Simulation summary

We ran HSE06 hybrid DFT on Ti2CuGe (space group P4/mmm) (-1% biaxial strain in the (001) plane) (remark: without LO-TO splitting) and found that its highest-frequency Γ mode without LO–TO splitting is 339 cm⁻¹. We ran GGA-PBEsol on Y2GeO5 (space group Cmc21) (remark: without LO-TO splitting) and found that its highest-frequency Γ mode without LO–TO splitting is 813 cm⁻¹. When Li3H3P2 (space group Pm) is calculated with r²SCAN+D4 (remark: doubtful; without LO-TO splitting), the highest-frequency Γ mode without LO–TO splitting is 2354 cm⁻¹. We ran r²SCAN+D4 on Li2TlPO4 (space group I-42m) (remark: without LO-TO splitting) and found that its highest-frequency Γ mode without LO–TO splitting is 988 cm⁻¹.